Calculations on MgZn₇S₄O₄ (space group Cm, #8) with LDA yield a ΔHf of -1.4 eV atom⁻¹.

Calculations on the Sr-Cu-Zn compound Sr₂CuZn (space group R3m, #160) with HSE yield a ΔHf of -0.1 eV atom⁻¹.

Calculations on the Ti-Mn-Fe compound Ti₃Mn₂Fe (space group P4/mmm, #123) with GAM (remark: doubtful) yield a net magnetic moment μ of 0.5 Bohr magnetons per atom.

Calculations on TiTa2N (space group P4/nmm) with HSE yield a near-Fermi-level density of states (DOS, window half-width ≈ 0.2 eV) of 0.377 states/eV per atom.